r²SCAN gives the 24 Ga atoms in low-density amorphous InGaZnO4 (5.24 g/cm³) (defect-free, quenched sample 1) (remark: not checked against measurements; a learned potential made the glass) a mean initial-state Ga 1s binding-energy shift (of the 20 bonded to 4 O, relative to the mean of all) of -0.02 eV and a mean initial-state Ga 1s binding-energy shift (of the 4 bonded to 5 O, relative to the mean of all) of 0.12 eV. r²SCAN predicts that the 36 Ga atoms in amorphous In-Ga-O with In:Ga = 1:1 (defect-free, quenched sample 2) (remark: not checked against measurements; a learned potential made the glass) has a mean initial-state Ga 1s binding-energy shift (of the 16 bonded to 4 O, relative to the mean of all) of 0.03 eV and a mean initial-state Ga 1s binding-energy shift (of the 19 bonded to 5 O, relative to the mean of all) of -0.01 eV.